Q: What does two-component LDA give for cobalt(II,III) oxide (Co3O4) (Fd-3m, no. 227)?
A: The positron lifetime in the perfect crystal is 130.1 ps.

Q: What does r2SCANh give for Ga24HfGe5O48 (P2/m)?
A: The calculated band gap with spin-orbit coupling is 4.12 eV, the density is 5.83 g/cm³ and the energy above competing phases is 13 meV/atom.

Task: estimate the r2SCAN result for Sc4Pt3Ga (R-3m, no. 166).
Answer: calculated band gap 0.00 eV

Task: estimate the r2SCAN+D4 result for TbB (Cmcm).
Answer: energy of formation -0.48 eV per atom

Q: What does r2SCAN give for CaYGa3O7 (Cmm2, no. 35)?
A: The volume is 13.2 Å³ per atom.

Q: What does r2SCAN give for Cd4ZnS5 (I-4, no. 82)?
A: The energy of formation is -0.84 eV per atom.

Task: estimate the r2SCAN result for Y4GaN3 (P63/mmc, no. 194).
Answer: energy of formation -1.58 eV per atom

Q: What does r2SCAN give for ZrPt2In7 (I4/mmm, no. 139)?
A: The calculated band gap is 0.00 eV.

Q: What does r2SCAN give for BaCoSi2 (Cmcm, no. 63)?
A: The energy of formation is -0.21 eV per atom.

Q: What does r2SCAN give for RbTiTaO5 (Pnma, no. 62)?
A: The shear modulus is 42 GPa and the Young's modulus is 108 GPa.

Q: What does r2SCAN+rVV10 give for Hg2CdSe2S (Cmc21)?
A: The density is 7.05 g/cm³, the energy above competing phases is 39 meV/atom and the cohesive energy is 2.27 eV/atom.

Q: What does HSE06 give for MgCdSeS (Pca21, no. 29)?
A: The volume is 25.7 Å³ per atom.

Q: What does r2SCAN+rVV10 give for NaLi2Bi (P-3m1)?
A: The volume is 23.8 Å³ per atom.

Task: estimate the r2SCAN result for the (0001) surface of niobium monosulfide (NbS) (P-6m2, no. 187).
Answer: surface energy 1.07 J/m²

Task: estimate the r2SCAN+rVV10 result for PrScSi (I4/mmm, no. 139) (remark: 4f moments left out).
Answer: net moment 0.33 μB per atom

Q: What does r2SCAN give for the (30-31) surface of BaPd3Au2 (P6/mmm)?
A: The surface energy is 1.14 J/m².